Within r2SCAN+U, sodium nickel carbonophosphate [P21/m] is found to have a mean Bader basin volume (Na) of 8.3 Å³, a mean Bader basin volume (Ni) of 9.4 Å³, a mean Bader basin volume (C) of 3.5 Å³, a mean Bader basin volume (P) of 2.8 Å³ and a mean Bader basin volume (O) of 15.3 Å³.
Ta8Rh [I4/mmm] was studied in r2SCAN meta-GGA, where its width of hyperbolic range equals 0.00 eV and its mean interband ε2 from 800 to 2500 nm equals 53.
Within r2SCAN meta-GGA, MnNi6Pt5 [Cmmm] is found to have a mean Bader basin volume (Mn) of 10.0 Å³, a mean Bader basin volume (Ni) of 10.4 Å³ and a mean Bader basin volume (Pt) of 16.7 Å³.
Within r2SCAN meta-GGA, TaCo4Au [F-43m] is found to have a formation energy of -0.04 eV per atom.
Bi3Ru3O11 [Pn-3] was studied in HSE06 hybrid DFT, where its electron effective mass equals 15.00 electron masses.
Within HSE06 hybrid DFT, KNaTa2O6 [P4/mmm] is found to have a calculated band gap of 3.66 eV.
Y2Co2Ag [Cmmm] was studied in r2SCAN meta-GGA, where its nearest neighbours (Co–Co) equals 2.20 Å, its nearest neighbours (Co–Ag) equals 2.82 Å and its nearest neighbours (Y–Co) equals 2.90 Å.
YMo16O44 [P1] was studied in r2SCAN+U, where its nearest neighbours (Mo–O) equals 1.74 Å and its nearest neighbours (Y–O) equals 2.35 Å.
Within HSE06 hybrid DFT, MgScZr2N4 [Imma] is found to have a calculated band gap of 0.00 eV.
Within r2SCAN meta-GGA, Mn3Bi2Se2 [C2/m] is found to have a site moments (Se) of -0.11 μB.
YHf2Ru3 [P4/mmm] was studied in r2SCAN meta-GGA, where its formation energy equals -0.70 eV per atom.
Within r2SCAN meta-GGA, Y4Cu3Ga [R-3m] is found to have an absorption of a small sphere in water (400 to 700 nm) of 19 μm²/μm³ and an absorption of a small sphere in water (700 to 1350 nm) of 8.9 μm²/μm³.
Within r2SCAN meta-GGA, CaPdAgAu [I-4m2] is found to have a plasma frequency of 5.51 eV, a rms Fermi velocity of 9.35 ×10⁵ m/s, a resistivity times mean free path of 15.4 ×10⁻¹⁶ Ω m², a lowest plasma frequency of 5.40 eV, a highest plasma frequency of 5.74 eV and a resistivity times mean free path along best axis of 13.4 ×10⁻¹⁶ Ω m².
BaNiRuAs2 [I-4m2] was studied in r2SCAN meta-GGA, where its mean Bader charge (Ba) equals 1.29 e, its mean Bader charge (Ni) equals 0.08 e, its mean Bader charge (Ru) equals -0.14 e and its mean Bader charge (As) equals -0.62 e.
Within r2SCAN meta-GGA, Er3Os [Pnma] is found to have an elastic constant (C44) of 29.9 GPa, an elastic constant (C55) of 45.1 GPa and an elastic constant (C66) of 41.1 GPa.
Sr2CeNpS6 [P21/c] was studied in r2SCAN+rVV10, where its nearest neighbours (Np–S) equals 2.66 Å, its nearest neighbours (Ce–S) equals 2.70 Å and its nearest neighbours (Sr–S) equals 2.97 Å.
Gd2CoSn4 [Amm2] was studied in r2SCAN meta-GGA, where its states at the Fermi level per eV per atom of its element (Gd 5d) equals 0.49, its states at the Fermi level per eV per atom of its element (Gd 4f) equals 0.051, its states at the Fermi level per eV per atom of its element (Co 3d) equals 0.92, its states at the Fermi level per eV per atom of its element (Sn 5s) equals 0.042 and its states at the Fermi level per eV per atom of its element (Sn 5p) equals 0.22.
Within r2SCAN+rVV10, K2NaPuCl6 [P21/c] is found to have a volume of 28.2 Å³ per atom.
C5H5CuN6O [P21/c] was studied in r2SCAN+rVV10, where its bulk over shear modulus equals 3.60, its longitudinal sound speed equals 4.08 km/s, its transverse sound speed equals 1.84 km/s, its mean sound speed equals 2.07 km/s, its Debye temperature equals 287 K and its minimum lattice thermal conductivity equals 0.93 W/(m K).
CoP3O9 [Pccn] was studied in r2SCAN+U, where its distance to the next valence band of its spin equals 0.00 eV.
Sr-122 [I4/mmm] was studied in r2SCAN meta-GGA, where its electrons per atom (filled shells, Fe 3d) equals 6.7, its band centre from the Fermi level (filled shells, Fe 3d) equals -2.99 eV, its electrons per atom (filled shells, As 4s) equals 1.7, its band centre from the Fermi level (filled shells, As 4s) equals -11.57 eV, its electrons per atom (filled shells, As 4p) equals 4.3 and its band centre from the Fermi level (filled shells, As 4p) equals -3.52 eV.
Y3Mg3PtGe2 [P-62m] was studied in r2SCAN meta-GGA, where its absorption of a small sphere in water (400 to 700 nm) equals 14 μm²/μm³ and its absorption of a small sphere in water (700 to 1350 nm) equals 5.3 μm²/μm³.
Within r2SCAN+rVV10 shifted to the HSE06 gap, K2CdUS4 [P2/m] is found to have a refractive index at 589 nm (at 32° from c) of 2.12, a refractive index at 589 nm (at 14° from a) of 2.25 and a refractive index at 589 nm (along b) of 2.39.
ordered Hf0.5Zr2.5Al [Pbam] was studied in r2SCAN meta-GGA (remark: metallic, and in good metals electrons carry most of the heat), where its bulk over shear modulus equals 1.70, its longitudinal sound speed equals 5.20 km/s, its transverse sound speed equals 2.99 km/s, its mean sound speed equals 3.32 km/s, its Debye temperature equals 359 K and its minimum lattice thermal conductivity equals 0.82 W/(m K).